Relaxed structures from a DFT study of a Si vacancy near the interface of HfO2/SiO2 on Si0.75Ge0.25(001) strained to Si

They can include metastable forms and reference structures, such as a clean host or a free molecule. Learned potentials proposed many of the starting structures, and made any amorphous part.

A periodic cell (Ge22H4Hf33O130Si99, charge +2), relaxed in HSE06:
288
Lattice="10.8885 0 0 0 10.8885 0 1.0626 -0.3853 38.1647" pbc="T T T"
O 2.855 2.757 0.127
Si 4.006 3.908 0.22
O 8.433 8.134 0.208
Si 1.636 1.7 0.294
Si 3.905 9.074 0.254
Si 7.252 6.978 0.411
Si 7.448 1.833 0.461
Si 9.184 3.486 0.477
Si 2.208 7.457 0.534
Ge 2.899 10.866 1.438
Si 5.642 2.79 1.594
Si 3.017 5.548 1.624
Ge 5.569 8.088 1.625
O 1.12 8.23 1.598
Si 8.388 0.118 1.735
Ge 8.329 5.315 1.678
Ge 0.102 2.674 1.759
Si 1.668 9.321 2.795
Si 4.316 1.308 2.885
Ge 1.564 4.168 2.966
Ge 6.958 9.536 2.969
Si 6.952 3.997 3.148
Si 4.391 6.671 3.136
Si 9.842 1.214 3.186
Si 9.525 6.441 3.332
Ge 2.936 2.653 4.307
Si 0.305 10.617 4.339
Si 5.602 0.001 4.375
Si 8.385 2.615 4.425
Si 2.982 8.106 4.355
Ge 8.349 8.153 4.412
Si 0.269 5.375 4.529
Si 5.691 5.356 4.536
Si 1.603 1.216 5.71
Si 6.993 1.291 5.751
Si 4.267 3.994 5.772
Si 9.738 3.969 5.828
Si 1.614 6.806 5.771
Si 9.79 9.445 5.785
Si 4.31 9.475 5.768
Si 7.034 6.713 5.876
Ge 8.384 -0.069 7.129
Si 2.98 -0.037 7.143
Si 0.251 2.585 7.133
Ge 5.628 2.635 7.146
Ge 2.935 5.392 7.152
Si 8.438 5.382 7.198
Ge 0.206 8.064 7.187
Si 5.667 8.125 7.18
Si 9.755 1.289 8.53
Si 1.565 4.001 8.52
Si 4.33 6.738 8.547
Ge 1.59 9.504 8.542
Si 4.303 1.286 8.577
Ge 7.004 4.038 8.551
Si 9.75 6.715 8.612
Si 7.037 9.458 8.557
Si 11.053 -0.073 9.913
Si 5.71 -0.048 9.919
Ge 8.378 2.625 9.949
Si 2.97 2.716 9.892
Si 11.123 5.349 9.935
Si 5.647 5.399 9.947
Si 8.382 8.108 9.942
Ge 2.98 8.104 9.952
Si 1.569 1.328 11.124
Si 9.718 4.043 11.282
Si 1.579 6.724 11.311
Si 6.999 6.761 11.283
Si 4.395 9.492 11.28
Si 9.713 9.47 11.35
Si 7.013 1.267 11.389
Si 4.323 4.042 11.352
Ge 2.979 0.041 12.498
Ge 11.07 2.587 12.539
Ge 8.349 5.41 12.688
Si 3.001 5.473 12.692
Ge 5.7 8.125 12.743
Si 11.116 8.104 12.665
Si 8.351 -0.096 12.788
Si 5.677 2.664 12.752
Ge 1.577 4.015 13.862
Si 1.66 9.527 13.857
Si 4.301 1.272 14.069
Si 9.773 1.252 14.056
Si 9.757 6.791 14.066
Si 6.991 4.041 14.151
Si 4.249 6.856 14.18
Ge 7.048 9.458 14.34
Si 2.651 2.451 15.22
Si 10.929 5.151 15.213
Si 0.557 0.113 15.277
Si 8.715 2.905 15.311
Si 3.269 8.718 15.347
Si 5.851 5.705 15.443
Si 5.069 10.358 15.385
Si 8.272 7.777 15.623
O 1.581 1.314 15.684
O 9.824 4.04 15.745
O 7.089 6.686 15.845
H 0.807 5.753 16.32
O 8.184 2.147 16.648
O 3.047 3.263 16.557
O 11.207 10.193 16.678
H 5.32 -0.101 16.788
O 2.494 8.621 16.812
O 5.12 5.383 16.855
O 8.913 8.033 17.105
Si 1.291 9.331 17.675
O 6.497 3.543 17.994
Si 7.869 2.698 18.143
Si 2.591 3.35 18.111
O 10.05 5.886 18.139
O 1.078 3.963 18.227
Si 5.325 4.621 18.262
Si 9.803 7.469 18.358
O 11.235 8.215 18.355
O 9.236 3.451 18.614
O 2.665 1.871 18.718
O 3.84 4.175 18.76
Si 10.51 4.469 18.802
O 1.961 10.244 18.822
O 7.443 1.502 19.11
O 5.946 5.539 19.438
Si 2.05 0.738 19.674
O 9.031 7.728 19.78
O 11.436 1.25 20.03
O 6.652 10.082 20.124
Si 7.516 0.552 20.403
O 10.707 4.715 20.37
O 9.109 0.266 20.599
O 2.908 0.578 21.022
Si 6.364 5.187 20.966
Si 10.377 1.035 21.206
O 7.806 4.542 21.254
Si 9.193 7.99 21.379
Hf 5.981 8.807 21.45
O 5.259 4.169 21.603
O 6.349 6.665 21.652
O 7.054 1.225 21.785
O 3.238 5.774 21.846
O 10.346 8.96 21.761
O 10.021 2.422 22.045
Hf 9.697 4.473 21.985
O 4.139 8.246 22.063
O 9.31 6.583 22.232
O 7.838 8.558 22.179
O 2.828 3.167 22.331
O 1.544 7.721 22.316
Si 3.871 4.38 22.367
O 11.036 0.297 22.491
Si 3.002 7.203 22.543
O 5.412 10.27 22.73
Hf 3.109 1.06 22.931
O 11.256 4.825 23.311
Hf 0.686 9.256 23.282
O 2.58 9.98 23.445
Hf 7.553 6.647 23.476
Hf 6.559 0.875 23.672
O 4.87 1.959 23.717
O 1.567 1.849 23.892
O 3.825 4.603 24.026
O 6.443 5.031 24.004
Hf 10.419 1.575 24.1
O 8.832 4.888 24.105
O 8.386 2.013 24.16
O 3.33 7.22 24.217
O 5.861 7.625 24.205
Hf 1.818 3.858 24.345
Hf 4.432 9.209 24.274
O 11.442 7.859 24.82
O 10.621 -0.241 24.89
Hf 10.405 6.066 24.876
O 8.699 7.465 24.932
O 6.189 10.188 25.052
O 3.681 0.378 25.22
Hf 7.481 3.635 25.177
Hf 5.013 5.944 25.165
O 10.983 3.092 25.426
O 1.349 5.516 25.619
O 6.548 1.712 25.679
Hf 4.509 2.236 25.844
O 2.685 3.048 26.078
O 5.564 4.042 26.119
Hf 2.137 7.345 26.171
O 3.683 8.81 26.176
O 6.663 6.319 26.502
O 3.733 6.056 26.701
O 8.587 9.806 26.668
O 9.762 6.037 26.758
Hf 6.812 -0.197 26.899
Hf 8.275 7.621 26.924
Hf 10.505 10.473 26.933
O 1.429 0.818 27.035
O 1.257 9.162 27.022
Hf 2.998 10.519 27.041
O 7.958 3.797 27.077
O 9.903 1.496 27.207
Hf 0.921 2.758 27.328
O 4.649 0.968 27.507
O 6.484 8.874 27.715
Hf 6.477 4.967 28.059
O 1.906 6.939 28.235
O 9.955 7.975 28.169
O 7.223 1.187 28.339
O 10.356 3.954 28.368
Hf 8.838 2.539 28.524
O 2.205 3.849 28.525
O 4.871 3.753 28.671
Hf 3.35 5.523 28.699
O 8.009 6.207 28.706
Hf 9.937 5.902 28.874
O 5.192 6.456 29.027
O 2.755 9.75 29.008
O 10.599 10.373 29.023
Hf 0.815 8.561 29.105
Hf 5.556 1.933 29.348
O 0.898 1.931 29.548
Hf 5.744 8.391 29.531
O 7.268 3.506 29.574
O 5.364 10.535 29.802
O 3.703 1.569 30.088
O 11.037 6.984 30.27
O 9.229 1.907 30.427
Hf 2.33 3.034 30.403
O 7.352 8.262 30.525
O 2.857 5.172 30.612
Hf 10.864 0.535 30.721
Hf 3.565 10.418 30.652
O 9.535 4.668 30.962
O 0.913 9.401 31.021
O 4.39 8.532 31.056
O 5.836 2.527 31.414
Hf 7.908 3.274 31.539
O 1.923 0.908 31.768
O 1.068 3.719 31.909
Si 7.699 8.44 32.083
Si 10.58 4.524 32.167
Hf 11.145 7.879 32.216
O 3.504 3.453 32.288
O 7.04 4.951 32.256
O 9.152 7.865 32.343
O 9.862 0.141 32.427
O 2.382 7.259 32.463
O 7.45 9.982 32.484
Si 4.825 2.638 32.682
Hf 2.517 5.242 32.72
O 7.801 1.755 32.821
O 11.234 5.846 32.824
O 3.201 9.899 32.833
O 6.497 7.62 32.916
Si 8.396 0.286 33.062
Si 2.731 0.524 33.136
O 4.235 1.177 33.089
Hf 4.06 8.031 33.079
O 4.704 6.007 33.164
O 9.774 3.611 33.283
Si 6.353 5.976 33.252
O 5.442 3.339 34.03
O 11.115 8.813 34.001
O 1.909 0.814 34.465
O 8.258 0.089 34.698
O 2.469 5.442 34.738
O 7.161 5.854 34.679
Si 9.992 3.453 34.913
O 3.434 7.876 35.001
O 11.525 2.928 35.277
O 9.209 7.49 35.374
Si 10.665 8.227 35.392
O 8.828 2.51 35.502
O 3.484 2.569 35.529
Si 5.111 2.821 35.536
O 9.634 4.927 35.477
Si 1.96 1.975 35.586
Si 8.475 6.064 35.593
Si 7.814 1.253 35.705
O 6.213 1.615 35.729
Si 2.452 6.764 35.667
O 11.797 7.231 35.923
O 10.531 9.4 36.612
O 5.409 3.826 36.801
O 1.87 1.244 37.042
H 5.441 8.92 37.032
O 7.905 6.028 37.125
O 8.14 0.712 37.211
O 2.832 6.507 37.253
H 10.739 3.599 37.35
Si 10.024 9.216 38.095

A periodic cell (Ge44H8Hf66O260Si199, charge +2), relaxed in HSE06:
577
Lattice="10.8885 10.8885 0 -10.8885 10.8885 0 1.0626 -0.3853 38.1647" pbc="T T T"
O 2.868 13.609 0.092
O -8.057 13.67 0.129
O -2.455 8.145 0.202
Si 4.054 14.722 0.215
Si -6.889 14.805 0.24
O -2.561 18.994 0.165
Si -1.399 20.129 0.207
Si 1.604 1.738 0.336
Si 3.918 9.087 0.289
Si -6.819 9.375 0.263
Si 1.628 12.582 0.296
Si 2.003 17.921 0.279
Si -3.646 6.997 0.421
Si -3.666 17.838 0.407
Si -1.723 3.485 0.485
Si 2.216 7.476 0.549
Si 7.499 12.636 0.488
Si -3.439 12.754 0.476
Si -1.726 14.441 0.495
Ge -8.055 10.925 1.54
Ge 2.893 10.874 1.458
Si 0.262 18.999 1.499
Si 3.015 5.566 1.643
Ge 5.588 8.109 1.648
Ge -5.307 8.158 1.624
O 1.114 8.241 1.603
Si 8.512 10.894 1.64
Si 5.686 13.626 1.597
Si -5.252 13.702 1.619
Si 3.063 16.354 1.624
Ge -2.582 5.32 1.684
Si -2.502 11.033 1.745
Ge 0.098 13.598 1.737
Ge -2.559 16.251 1.745
Ge 0.068 2.709 1.795
Si 1.657 9.332 2.805
Si 4.325 12.192 2.902
Si -6.595 12.25 2.924
Ge 1.549 4.198 2.978
Si -9.361 9.496 2.963
Ge -3.931 9.574 2.999
Ge 7.017 9.564 2.963
Ge 1.567 15.055 2.993
Si -1.048 17.643 2.957
Si 4.391 6.702 3.144
Si -6.556 6.761 3.095
Si -3.935 14.938 3.138
Si -1.124 1.239 3.183
Si -1.045 12.143 3.182
Si 6.903 14.922 3.154
Si -1.38 6.46 3.327
Si 0.295 10.647 4.341
Ge 2.938 13.539 4.315
Ge -2.472 19 4.336
Si -2.537 2.664 4.431
Si 2.971 8.122 4.37
Si -7.972 8.168 4.359
Ge -2.544 8.171 4.423
Si -5.303 10.93 4.396
Si 5.623 10.88 4.369
Si -2.516 13.546 4.421
Ge -7.956 13.607 4.352
Si 0.211 16.349 4.431
Si -5.253 5.427 4.507
Si 0.253 5.41 4.536
Si -10.621 10.8 4.475
Si -5.191 16.284 4.549
Si 1.594 12.125 5.719
Si 1.578 17.699 5.741
Si -1.181 4.014 5.833
Si 1.599 6.833 5.784
Si -6.612 9.512 5.769
Si -1.109 9.473 5.787
Si 4.308 9.499 5.768
Si -9.293 12.221 5.795
Si -3.895 12.219 5.754
Si 6.974 12.207 5.752
Si -6.613 14.941 5.793
Si -1.133 14.931 5.772
Si 4.248 14.92 5.762
Si -3.815 17.671 5.828
Si -1.138 20.359 5.766
Si -3.891 6.749 5.872
Ge -2.516 10.85 7.131
Ge 8.366 10.844 7.129
Si 2.972 10.872 7.149
Si 0.231 13.527 7.106
Ge 5.616 13.563 7.139
Ge 2.91 16.315 7.141
Si 0.228 2.672 7.185
Si -2.481 5.425 7.202
Ge 2.927 5.431 7.173
Ge 0.196 8.1 7.197
Si 5.679 8.144 7.163
Si -5.247 8.168 7.182
Si -7.924 10.897 7.169
Ge -5.263 13.559 7.156
Si -2.458 16.306 7.173
Ge 0.192 18.991 7.164
Si -1.152 1.316 8.528
Si -6.576 6.763 8.537
Si 4.337 6.778 8.543
Ge -9.319 9.527 8.539
Si -1.134 12.215 8.513
Si 1.549 14.92 8.512
Ge -3.879 14.969 8.544
Ge -3.901 4.068 8.557
Si 1.553 4.063 8.556
Si -1.158 6.755 8.615
Si -3.867 9.493 8.559
Ge 1.583 9.533 8.553
Si 7.019 9.491 8.557
Si -6.586 12.212 8.589
Si 4.292 12.212 8.572
Si -1.148 17.637 8.593
Si 2.958 2.75 9.904
Si 5.641 5.429 9.948
Ge -7.922 8.132 9.948
Si -2.523 8.144 9.948
Si 8.373 8.137 9.935
Si 11.041 10.846 9.914
Si -5.187 10.873 9.934
Si 0.153 10.854 9.912
Si 5.696 10.873 9.923
Ge -2.515 13.543 9.944
Si 2.953 13.636 9.889
Si 0.221 16.272 9.929
Si 5.628 16.321 9.949
Si 0.217 5.402 9.958
Ge 2.979 8.13 9.955
Ge 8.366 13.54 9.954
Si 1.559 1.353 11.126
Si 1.558 12.246 11.126
Si -1.181 4.071 11.285
Si -3.903 6.791 11.282
Si 1.571 6.768 11.326
Si 6.993 6.792 11.279
Si -6.505 9.512 11.279
Si -1.186 9.507 11.35
Si 4.385 9.521 11.283
Si 9.7 9.499 11.347
Si -1.176 14.96 11.278
Si 1.568 17.64 11.312
Si 4.317 4.074 11.356
Si -3.877 12.19 11.393
Si 7.001 12.186 11.394
Si 4.306 14.959 11.352
Ge 0.177 2.615 12.541
Ge -7.923 10.95 12.498
Ge 2.965 10.956 12.501
Ge 0.176 13.506 12.542
Ge -2.555 5.437 12.686
Si 2.987 5.499 12.702
Si 0.214 8.142 12.676
Ge -5.197 8.151 12.749
Ge 5.696 8.153 12.745
Ge -2.551 16.325 12.684
Si 2.983 16.386 12.7
Si 0.214 19.02 12.668
Si -2.545 10.825 12.798
Si 8.341 10.82 12.794
Si -5.219 13.582 12.758
Si 5.664 13.582 12.757
Ge 1.569 4.039 13.873
Si -9.24 9.548 13.86
Si 1.649 9.558 13.866
Ge 1.567 14.929 13.876
Si -1.145 6.814 14.064
Si -6.597 12.183 14.062
Si -1.116 12.168 14.06
Si 4.289 12.187 14.068
Si 9.771 12.164 14.055
Si -1.144 17.701 14.066
Si 4.24 6.885 14.182
Si -3.903 14.957 14.153
Si 6.983 14.956 14.15
Si 4.238 17.769 14.183
Ge -3.848 9.483 14.344
Ge 7.041 9.483 14.345
Si 2.642 2.466 15.223
Si 0.026 5.174 15.215
Si 2.641 13.36 15.229
Si 0.026 16.063 15.22
Si 0.551 0.134 15.283
Si -2.18 2.929 15.308
Si -7.629 8.74 15.346
Si 3.26 8.744 15.347
Si 0.552 11.03 15.29
Si -2.18 13.819 15.314
Si -5.043 5.725 15.446
Si 5.845 5.728 15.446
Si -5.828 10.386 15.384
Si 5.062 10.389 15.384
Si -2.627 7.793 15.626
Si 8.262 7.794 15.628
O 1.569 1.337 15.706
O 1.567 12.233 15.716
O -1.076 4.064 15.761
O -1.075 14.953 15.768
O -3.813 6.708 15.87
O 7.077 6.708 15.872
H 0.788 5.78 16.324
H 0.788 16.671 16.328
O 3.055 3.266 16.566
O 8.172 13.056 16.646
O 3.054 14.161 16.572
O 0.312 10.213 16.691
O -2.715 13.055 16.651
O 0.312 21.099 16.686
O 2.486 8.632 16.816
H -5.582 10.816 16.789
H 5.309 10.818 16.79
O 2.485 19.519 16.815
O 5.119 5.387 16.861
O 5.124 16.267 16.861
O -1.979 8.043 17.112
O -1.982 18.932 17.116
Si 1.286 9.342 17.675
Si 1.285 20.229 17.673
O -4.4 14.433 18.023
O 6.482 14.417 18.031
Si 2.589 3.356 18.113
Si -3.025 13.59 18.149
Si 7.866 13.586 18.146
Si 2.591 14.249 18.119
O 1.073 3.965 18.227
O -0.84 5.892 18.154
O 1.074 14.857 18.233
O -0.844 16.782 18.157
Si 5.317 4.629 18.267
Si 5.322 15.513 18.27
Si -1.089 7.478 18.358
O 0.342 8.228 18.363
Si -1.091 18.367 18.362
O 0.341 19.116 18.363
O -1.658 3.456 18.621
O -1.657 14.342 18.626
O -8.225 12.769 18.732
O 2.668 12.772 18.738
O 3.832 4.186 18.769
Si -0.382 4.471 18.803
O -8.93 10.249 18.826
O 1.963 10.25 18.827
O 3.834 15.079 18.775
Si -0.383 15.361 18.806
O -3.442 12.387 19.116
O 7.466 12.373 19.107
O -4.937 5.546 19.441
O 5.936 5.548 19.447
Si -8.837 11.627 19.677
Si 2.053 11.628 19.679
O -1.864 7.729 19.784
O -1.862 18.623 19.79
O 0.547 1.245 20.041
O 0.549 12.135 20.038
O -4.237 10.073 20.129
O 6.657 10.071 20.128
O -0.177 4.704 20.374
Si -3.371 11.432 20.405
Si 7.522 11.43 20.405
O -0.181 15.597 20.377
O -1.779 11.142 20.597
O 9.113 11.141 20.618
Si -4.515 5.182 20.964
O -7.977 11.46 21.024
O 2.911 11.457 21.027
Si -4.526 16.067 20.967
Si -0.507 1.025 21.218
Si -0.513 11.911 21.208
O -3.084 15.419 21.249
O -3.074 4.531 21.253
Si -1.692 7.981 21.38
Hf 5.982 8.793 21.45
Si -1.702 18.869 21.389
Hf -4.901 8.796 21.457
O -5.628 15.044 21.605
O 5.263 15.053 21.595
O -4.524 6.657 21.655
O 6.351 6.653 21.663
O 3.24 5.759 21.848
O -0.532 8.943 21.761
O -3.831 12.097 21.793
O 7.051 12.104 21.784
O 3.233 16.654 21.832
O -0.551 19.836 21.785
Hf -1.184 4.46 21.989
O -6.746 8.234 22.036
O -0.871 13.296 22.049
Hf -1.194 15.348 21.986
O -0.86 2.41 22.058
O 4.143 8.229 22.071
O -1.573 6.572 22.231
O 7.832 8.549 22.191
O -3.041 8.551 22.189
O -1.587 17.457 22.234
O 2.834 3.15 22.336
O 1.547 7.702 22.321
O 2.837 14.043 22.329
O 1.547 18.604 22.31
Si 3.873 4.366 22.37
Si 3.873 15.264 22.354
O 0.156 0.284 22.499
Si 3.004 7.186 22.549
O 0.139 11.166 22.491
Si 3.006 18.086 22.529
O -5.479 10.258 22.738
O 5.41 10.256 22.73
Hf -7.771 11.932 22.933
Hf 3.117 11.93 22.937
O 0.377 4.806 23.318
Hf 0.687 9.238 23.288
O 0.369 15.7 23.306
Hf 0.691 20.131 23.291
O -8.3 9.965 23.449
O 2.579 9.963 23.445
Hf -3.321 6.637 23.478
Hf -3.336 17.519 23.486
Hf -4.325 11.744 23.682
Hf 6.565 11.743 23.673
O -6.016 12.828 23.73
O 4.878 12.832 23.722
O 1.578 1.827 23.899
O 1.565 12.719 23.876
O 3.827 4.59 24.028
O -4.431 5.016 23.987
O 3.828 15.493 24.009
O -4.442 15.898 24.005
Hf -0.46 1.553 24.115
O -2.046 4.87 24.106
Hf -0.471 12.441 24.098
O -2.055 15.757 24.108
O 3.333 7.202 24.222
O -5.019 7.614 24.198
O 5.863 7.605 24.217
O -2.501 12.883 24.163
O 8.396 12.878 24.16
O 3.337 18.107 24.203
Hf -6.454 9.2 24.287
Hf 4.434 9.191 24.276
Hf 1.826 14.729 24.329
Hf 1.826 3.836 24.353
O 0.561 7.836 24.823
O 0.556 18.726 24.821
Hf -0.475 6.044 24.887
O -2.177 7.446 24.94
O -0.269 10.622 24.887
O 10.634 10.624 24.9
Hf -0.482 16.93 24.882
O -2.183 18.333 24.937
O 6.199 10.164 25.048
O -4.687 10.167 25.058
Hf 5.027 16.816 25.145
Hf 5.018 5.921 25.173
O -7.193 11.234 25.237
O 3.69 11.24 25.213
Hf -3.405 14.503 25.184
Hf 7.487 14.503 25.17
O 0.106 3.069 25.436
O 0.095 13.964 25.411
O 1.359 5.493 25.626
O 1.357 16.382 25.611
O -4.334 12.577 25.689
O 6.558 12.575 25.678
Hf -6.373 13.092 25.862
Hf 4.521 13.096 25.851
O 2.695 13.906 26.046
O 2.695 3.025 26.085
O -5.321 14.905 26.119
O 5.572 14.909 26.094
Hf 2.144 7.321 26.179
O -7.195 8.783 26.185
O 3.689 8.788 26.178
Hf 2.14 18.216 26.164
O -4.21 6.288 26.492
O 6.675 6.285 26.501
O 3.741 6.034 26.708
O -2.295 9.777 26.677
O 8.596 9.782 26.673
O 3.737 16.924 26.664
O -1.117 6.01 26.765
O -1.119 16.898 26.762
Hf -2.605 7.593 26.935
Hf 8.285 7.593 26.933
Hf -0.379 10.449 26.935
Hf 10.516 10.438 26.949
Hf -4.072 10.661 26.913
Hf 6.814 10.659 26.9
O 1.446 0.787 27.045
O 1.259 9.134 27.025
Hf 3.002 10.491 27.046
O 1.433 11.678 27.009
O 1.27 20.023 27.032
O -2.919 3.765 27.067
Hf -7.881 10.484 27.069
O -2.924 14.66 27.082
O -0.966 1.465 27.213
O -0.985 12.362 27.198
Hf 0.935 2.728 27.342
Hf 0.915 13.616 27.307
O -6.226 11.823 27.519
O 4.67 11.808 27.496
O -4.401 8.844 27.723
O 6.495 8.838 27.715
Hf -4.393 4.934 28.052
Hf -4.404 15.826 28.066
O 1.919 6.917 28.24
O -0.931 7.942 28.182
O 1.92 17.796 28.223
O -0.923 18.839 28.172
O -3.654 12.045 28.348
O 7.241 12.044 28.333
O -0.521 3.924 28.366
O -0.522 14.817 28.365
O 2.215 3.824 28.534
Hf -2.039 13.402 28.535
Hf 8.854 13.397 28.529
O 2.225 14.682 28.471
O 4.893 14.59 28.632
Hf 3.363 16.367 28.641
Hf 3.358 5.497 28.712
O -2.873 6.177 28.707
O -6.01 14.607 28.67
O -2.878 17.077 28.707
Hf -0.943 5.869 28.892
Hf -0.947 16.764 28.893
O -5.692 6.415 29.003
O 5.205 6.423 29.031
O -8.125 9.721 29.033
O 2.755 9.73 29.01
O -0.292 10.344 29.02
O 10.617 10.34 29.034
Hf 0.816 8.533 29.113
Hf 0.823 19.41 29.13
Hf 5.58 12.786 29.347
Hf -5.324 12.791 29.363
Hf -5.149 8.352 29.543
Hf 5.768 8.358 29.541
O 0.896 12.771 29.508
O 0.917 1.9 29.559
O -3.615 14.365 29.576
O 7.286 14.368 29.568
O -5.514 10.503 29.814
O 5.388 10.501 29.796
O 3.715 12.413 30.048
O -7.176 12.425 30.098
O 0.166 6.95 30.271
Hf 2.334 13.869 30.349
O 0.152 17.843 30.275
Hf 2.345 3.008 30.417
O -1.647 12.774 30.431
O 9.248 12.764 30.424
O -3.541 8.22 30.529
O 7.377 8.242 30.532
O 2.868 16.007 30.527
O 2.874 5.141 30.619
Hf 3.586 10.388 30.65
Hf -7.306 10.38 30.684
Hf -0.022 11.394 30.725
Hf 10.884 11.386 30.738
O -1.329 4.644 30.947
O -1.376 15.543 30.931
O 4.402 8.502 31.046
O 0.9 9.373 31.022
O 0.909 20.257 31.044
O -6.491 8.497 31.068
O -5.054 13.399 31.42
O 5.85 13.384 31.399
Hf 7.927 14.132 31.544
Hf -2.985 14.141 31.553
O 1.923 11.77 31.742
O 1.941 0.853 31.785
O 1.048 14.585 31.818
O 1.078 3.688 31.914
Si -3.183 8.404 32.087
Si 7.703 8.427 32.097
Si -0.322 15.388 32.131
Si -0.297 4.5 32.166
O -3.813 4.925 32.247
Hf 0.266 7.853 32.23
O 3.503 14.291 32.207
O 3.507 3.422 32.302
O -1.725 7.831 32.325
O -3.852 15.819 32.259
Hf 0.258 18.761 32.288
O -1.023 11.011 32.432
O 9.872 10.986 32.432
O 2.382 18.111 32.423
O -1.732 18.752 32.375
O 2.395 7.231 32.458
O -3.423 9.948 32.479
O 7.448 9.968 32.488
Hf 2.498 16.084 32.595
Hf 2.529 5.218 32.744
Si -6.059 13.498 32.698
Si 4.82 13.5 32.657
O 0.359 5.819 32.824
O 3.195 9.871 32.81
O -3.095 12.608 32.807
O 7.819 12.614 32.807
O 0.336 16.707 32.775
O -4.373 7.588 32.928
O 6.488 7.605 32.905
O -7.671 9.851 32.883
O 4.234 12.031 33.045
Hf -6.844 7.959 33.113
Hf 4.068 8.008 33.087
Si -2.492 11.146 33.071
Si 8.408 11.147 33.077
Si 2.727 11.386 33.119
O -6.641 12.027 33.083
O 4.724 16.847 33.092
Si -4.521 5.94 33.242
O 4.711 5.985 33.176
Si -8.145 11.37 33.165
O -1.114 14.469 33.248
O -1.118 3.596 33.274
Si 6.365 5.961 33.264
O 0.219 8.795 34.001
O -5.442 14.201 34.039
O 5.42 14.207 34.002
O 0.303 19.595 34.098
O 1.908 11.677 34.445
O 1.918 0.793 34.484
O 2.434 16.076 34.564
O 2.472 5.439 34.749
O -3.731 5.817 34.678
O -2.648 10.953 34.703
O 8.279 10.959 34.703
O -3.7 16.754 34.67
Si -0.903 3.436 34.915
Si -0.9 14.315 34.894
O 3.425 7.87 34.99
O 3.423 18.486 34.983
O 0.635 2.912 35.261
O 0.622 13.767 35.255
O -1.688 7.474 35.356
Si -0.236 8.218 35.401
O -1.259 15.784 35.447
O -1.619 18.342 35.427
O 3.48 2.557 35.518
O -1.26 4.914 35.469
O -2.077 13.375 35.457
O 3.488 13.411 35.504
O 8.816 13.384 35.478
Si 5.111 13.671 35.518
Si -0.121 19.01 35.523
Si 1.956 1.962 35.603
Si -2.421 6.049 35.6
Si 1.958 12.835 35.578
Si -5.78 13.695 35.556
Si -2.396 16.941 35.622
Si 2.445 17.321 35.583
Si 2.449 6.763 35.683
Si -3.08 12.125 35.715
Si 7.811 12.12 35.711
O -4.684 12.481 35.735
O 6.204 12.456 35.657
O 0.901 7.222 35.917
O 0.946 17.857 35.895
O -0.372 9.394 36.608
O -5.485 14.704 36.809
O 5.446 14.652 36.787
O -0.069 20.072 36.789
O 1.873 12.104 37.029
O 1.865 1.259 37.063
O -2.985 6.039 37.13
H 5.42 8.945 37.057
O 2.849 16.731 37.054
O -3.016 16.847 37.123
H -5.089 9.549 37.224
O -2.738 11.615 37.221
O 8.098 11.625 37.217
O 2.834 6.526 37.26
H -0.174 14.483 37.34
H -0.171 3.619 37.362
O -6.852 7.876 37.981
Si -0.863 9.231 38.106
